GGA-PBEsol predicts that Na at the coincidence interface of Cu(111) with N-terminated TiN(111) (one solute atom per 0.66 nm², matched at 4:3 surface cells, rotated by 30°, TiN strained by -2.4% and -2.4%) (remark: not checked against measurements; an idealized interface, with no sites tried inside the TiN; the two sides sheared, so it depends on the coverage) has a segregation energy at the most stable site, relative to a substitutional site in bulk Cu (negative = favorable segregation) of -1.09 eV.

PBEsol on r2SCAN+rVV10 geometries predicts that a free-standing wurtzite (P6_3mc) ZnO(0001) slab with 7 cation layers (2×2 cell, with 2 × (OH⁻ added on the positive face and H⁺ added on the negative face), doped with 2 N for O and 1 O vacancy per 36 Å² cell, dopants in the middle layers) (remark: not checked against measurements; unsure, as the film's gap is nearly or fully closed in r2SCAN+rVV10) has a nitrogen incorporation energy with uptake of NH<sub>3</sub> and release of H<sub>2</sub>O of 2.685 eV per N.

GGA-PBEsol gives LiF (Fm-3m) (pure shear stress on the (001) plane in the [110] direction) a shear force per unit deformed area at 21% shear strain of 9.37 GPa, a shear force per unit deformed area at 22.6% shear strain of 9.43 GPa, a shear force per unit deformed area at 24.5% shear strain of 9.34 GPa and a shear force per unit deformed area at 28% shear strain of 8.66 GPa.

r2SCAN+rVV10//rev-vdW-DF2 predicts that AlI adsorbed on Al-terminated Ni2Al3(10-11) (remark: the same calculation in rev-vdW-DF2 missed its lab check) has an adsorbate binding energy (negative = attractive) of -2.72 eV and a ΔE<sub>f</sub> (vs. Al(s), HI(g), H<sub>2</sub>(g)) of -1.86 eV.

DD-r2SCAN predicts that Ni on Al's site in rhombohedral LaAlO3 (R-3c) (in its lowest form at each charge) (remark: not checked against measurements) has a trap level E<sub>t</sub> − E<sub>v</sub> (0/-1) of 1.82 eV.

PBEsol on r2SCAN geometries predicts that H on O's site (1.8 Å into the monoclinic HfO2(010) from the electrode's outer plane; nearest its centre are H at 0.0 Å, Mo at 1.8 Å and Hf at 2.0 Å) in a stack of monoclinic HfO2(010) between Mo(110) electrodes (remark: atoms' shifts narrowly missed their lab check; one small model of the interface; atoms move off their sites) has a defect-induced Mo 3d core-level binding-energy shift without final-state effects, for an individual atom 1.8 Å from the defect centre of 0.10 eV, a defect-induced Hf 4f core-level binding-energy shift without final-state effects, for an individual atom 2.0 Å from the defect centre of -0.08 eV, a defect-induced Hf 4f core-level binding-energy shift without final-state effects, for an individual atom 2.1 Å from the defect centre of -0.12 eV, a defect-induced O 1s core-level binding-energy shift without final-state effects, for an individual atom 2.4 Å from the defect centre of -0.11 eV, a defect-induced O 1s core-level binding-energy shift without final-state effects, for an individual atom 2.5 Å from the defect centre of -0.09 eV and a defect-induced O 1s core-level binding-energy shift without final-state effects, for an individual atom 2.8 Å from the defect centre of 0.02 eV.

DD-PBE0 on HSE06 geometries gives a Si-on-Ga substitution paired with a Ca-on-Ga substitution in monoclinic Ga<sub>2</sub>O<sub>3</sub> (charge +1, spin 1/2, on the Ga site with 4 O at a mean 1.84 Å and the Ga site with 6 O at a mean 2.00 Å, about C1 symmetry, nucleus: Si with 4 O at 1.62 to 1.66 Å, part of the defect, 4.82 Å from the atom with the most spin) a Voronoi spin population of the atom of 0.000 electrons.

optB88-vdW//rev-vdW-DF2 gives Co(NO) adsorbed on Al/Co-terminated CoAl(110) precovered with 11.0 O per nm² (0.91 nm² cell) (remark: the same calculation in rev-vdW-DF2 missed its lab check on clean surfaces) a formation energy ΔE<sub>f</sub> with respect to solid cobalt and gaseous NH<sub>3</sub>, H<sub>2</sub>O and H<sub>2</sub> of 2.55 eV.

transition-state theory on HSE06-D3(BJ)//r2SCAN+rVV10 with a ωB97M-V cluster correction predicts that the etch step (*Ge)2(*GeH)Ge(OH) + HF(g) → (*Ge)2(*GeH)GeF + H2O(g) (HF replacing OH) on Ge(100)-(2×1) fully covered by OH–Ge–Ge–H dimers, all oriented the same way within the row (at the Ge whose 1.80 Å bond ruptures, initially bound to O at 1.80 Å and to Ge at 2.44, 2.45 and 2.52 Å, lateral cell area 1.28 nm²) (remark: r2SCAN+rVV10 missed its lab check on barriers) has a log₁₀[r(1 Torr, 250 °C)/s⁻¹] for reaction from the gas phase (r per free site) of 2.4, a log₁₀[r(1 Torr, 600 °C)/s⁻¹] for reaction from the gas phase (r per free site) of 2.2, a log₁₀[k(25 °C)/s⁻¹] for reaction from the adsorbed complex of 1.7, a log₁₀[k(250 °C)/s⁻¹] for reaction from the adsorbed complex of 6.2 and a log₁₀[k(600 °C)/s⁻¹] for reaction from the adsorbed complex of 8.5.

rev-vdW-DF2 gives the reaction Ni(CH2CHCH2)(Cp)* → Ni(Cp)* + CH2CHCH2* on Ni/Si-terminated NiSi(111) precovered with 3.5 CH3 per nm² (supercell area of 1.16 nm²) (remark: the layer rearranges into a higher form than its reference, and a lower one may exist; DFT didn't follow the whole path) a r(Ni···C) of the scissile bond in the transition structure of 2.08 Å, a ν‡ (magnitude of the imaginary frequency, fixed slab) of 53 cm-1, a Q<sub>ads</sub>^TS (Bader, net) of -0.84 e and a zero-point energy correction to the forward activation energy of -0.05 eV.

HSE06+D3(BJ)//r2SCAN+rVV10 gives a 6-atom Zn nanocluster on a bare rutile TiO<sub>2</sub>(110) support (minimum-energy configuration found, non-reacted with the surface) (remark: the same calculation in r2SCAN+rVV10 missed its lab check; the program warned about an electronic state; depends on the slab's thickness; the flat form isn't level) a per-atom dissociation energy of the supported cluster into isolated adatoms of 0.53 eV, an E<sub>b</sub>/n relative to isolated gas-phase atoms (positive = bound) of 0.86 eV and a reaction energy for dissociation into adsorbed fragments of 4 and 2 atoms of 0.76 eV.

r2SCAN+rVV10 predicts that (CH)_Se defect in isolated 1L 1T-SnSe<sub>2</sub> (remark: a lower bound, as the guest's own compounds aren't counted; not checked against measurements) has a neutral-defect formation energy (tin-rich, C from graphite, H from gaseous H<sub>2</sub>) of 2.65 eV and a neutral-defect formation energy (selenium-rich, C from graphite, H from gaseous H<sub>2</sub>) of 3.21 eV.

HSE06 on r2SCAN geometries predicts that an In atom (bonded to 6 O; to 5 O without the defect; 3.97 Å from the defect) at interstitial H (charge +1; as a hydroxyl; nearest metals In at 2.5 Å, In at 2.6 Å, In at 2.8 Å, Ga at 2.8 Å and In at 3.1 Å) in amorphous oxide of In and Ga in the atomic ratio 2:1 (remark: such values missed their lab check, which had only other elements; a learned potential made the glass) has a ¹¹⁵In NMR quadrupolar coupling parameter C_Q of 338 MHz.

ωB97M-V//ωB97X-D3(BJ) gives the gas-phase dissociation MoCl5(py)⁻ → MoCl5⁻ + pyridine (py: pyridine) (remark: not checked against measurements; far from the other functionals) an energy of dissociation at 0 K of 0.76 eV.

PBEsol + harmonic transition-state theory on rescaled r2SCAN geometries and vibrations predicts that F migration by the interstitial mechanism in MoN (Pnma) (in the slowest direction, along [100]) (remark: not checked against measurements; the small cell strains the saddle, raising its energy; most of the impurity would be trapped at vacancies, so a measured diffusivity would be lower) has a log₁₀[D(100 °C)/(m² s⁻¹)] of -42.0, a log₁₀[D(400 °C)/(m² s⁻¹)] of -25.8, a log₁₀[D(800 °C)/(m² s⁻¹)] of -18.3, an Arrhenius activation energy E<sub>a</sub> of diffusion at 400 °C of 2.69 eV and a log10 D<sub>0</sub> (D<sub>0</sub> in m²/s, T = 400 °C) of -5.7.

r2SCAN on r2SCAN+rVV10 geometries predicts that the reaction Nb-O + NH3 → Nb-NH2 + H-O of one molecule with one Nb-O bond in Nb<sub>2</sub>O<sub>5</sub> in the amorphous state (for one 1.84 Å Nb–O bond chosen for its low-energy transition state, attacked Nb coordinated by 5 O, leaving O by 2 Nb, Nb–O–Nb angle 132°) (remark: barely checked against measurements; a learned potential made the glass; other bonds change too; probably about 0.2 eV too low, to judge by coupled cluster on molecules; the search is unsure in glasses with a metal) has an energy of the transition state with respect to the separated reactants (free molecule and glass) of 0.07 eV and a barrier height from the molecule's lowest-energy configuration adjacent to the bond of 1.20 eV.